Simulation summary

Task: estimate the rev-vdW-DF2 on r²SCAN+rVV10 geometries result for one V atom on a free-standing pristine MoSe$_2$ monolayer with the trigonal prismatic 1H structure (remark: not checked against measurements; the top is a crossing of two electronic states; assumes that the spin changes freely).
Answer: barrier to pass through the sheet from its deepest site 1.52 eV

Q: What does RPBE + defect scattering theory give for chlorine displaced off-center from the aluminum lattice site in Al$_3$Cu$_2$ (space group #164) (Al(2d) site) (remark: not checked against measurements)?
A: The residual resistivity in the dilute limit (averaged over directions) is 25.5 μΩ cm per at.%.